{"formula": "Co2Ni3Pt5(100) surface", "sg": "C2/m", "case": "12.2 Å thin film", "xc": "r2SCAN meta-GGA", "DOS within ~0.2 eV of EF [states/eV per atom]": 0.857, "spin polarization ratio near the Fermi energy [%]": -56.33, "highest spin magnetic moment among all atomic sites [μ_B]": 2.269}